Simulation summary

formula; symmetry; theory; result
K2Ni2HfSe4 (potassium nickel hafnium selenide); No. 2; DFT (r2SCAN); "hole mass (at 19° from the normal to the ac plane) 0.27 m_e; hole mass (at 5° from a) 3.4 m_e; hole mass (at 2° from the normal to the ab plane) 35 m_e"
Ca2PtSn2; C2/m; DFT (r2SCAN); states at Fermi level with spin-orbit coupling 0.35 per eV per atom